Q: What does SevenNet-0 (machine-learned potential) give for ordered Sn0.1Si0.3Ge0.6 in Cm, no. 8?
A: The volume is 23.5 Å3/atom.

Q: What does DFT-PBEsol give for Ru2GeGa in P4/mmm?
A: The formation energy is -0.33 eV atom⁻¹.

Q: What does DFT-PBEsol give for ordered In0.5Ga0.5As0.5Sb0.5 in R3m, no. 160?
A: The N(E) within ~0.2 eV of EF is 0.060 states/eV per atom.

Task: estimate the MACE-MPA-0 (machine-learned potential) result for ordered In0.5Al0.25Ga0.25O in C2, no. 5.
Answer: formation energy -1.75 eV atom⁻¹

Task: estimate the DFT-HSE06 result for B4PAsSb2 in R3m, no. 160 (+0.5% uniaxial strain parallel to [11-20]) (remark: without LO-TO splitting).
Answer: highest phonon wavenumber at q = 0 (without LO–TO splitting) 778 cm⁻¹

Task: estimate the DFT (LDA) result for KYS2 in P-3m1, no. 164.
Answer: formation energy -2.02 eV atom⁻¹

Task: estimate the DFT-r2SCAN result for In3AuSb4 in I-42m, no. 121 (remark: without LO-TO splitting).
Answer: highest phonon wavenumber at q = 0 (without LO–TO splitting) 171 cm⁻¹

Q: What does MACE-MPA-0+D3(BJ) (machine-learned potential) give for CaZn5S4Se2 in P3m1 (remark: without LO-TO splitting)?
A: The highest phonon wavenumber at q = 0 (without LO–TO splitting) is 324 cm⁻¹.

Q: What does DFT-HSE06 give for Ag4HfTe3S in Cm, no. 8?
A: The theoretical smallest direct gap is 2.396 eV.

Task: estimate the DFT-HSE06 result for Sc2In2AlN5 in R-3m.
Answer: theoretical smallest direct gap 3.068 eV

Task: estimate the DFT-PBEsol result for TaPd2 in Immm, no. 71 ((001) biaxial strain, ε = +1.2%) (remark: without LO-TO splitting).
Answer: highest phonon wavenumber at q = 0 (without LO–TO splitting) 209 cm⁻¹

Q: What does DFT-r2SCAN give for Ta2WMo in Fm-3m?
A: The density is 15.94 g/cm³, the average nearest-neighbor distance is 2.790 Å, the a is 6.443 Å and the average Mo-site bond length (8 nearest neighbors) is 2.790 Å.

Task: estimate the PET-MAD-S 1.6+D3(BJ) (machine-learned potential) result for InAlO3 in R32, no. 155 (remark: without LO-TO splitting).
Answer: highest phonon wavenumber at q = 0 (without LO–TO splitting) 694 cm⁻¹

Task: estimate the DFT-r2SCAN result for Co2PdPt5 in I4/mmm, no. 139 (+2.4% axial strain along [001] at fixed cross-section).
Answer: net spin moment 0.78 Bohr magnetons per atom

Q: What does DFT-PBEsol give for Sn4S5 in I4/m, no. 87?
A: The lowest zone-center optical phonon frequency (negative if imaginary) is 67.09 cm⁻¹.

Q: What does DFT-PBEsol give for Mg2HgZn5Se8 in P3m1 (-1.5% uniaxial strain along [11-20])?
A: The theoretical smallest direct gap is 0.472 eV.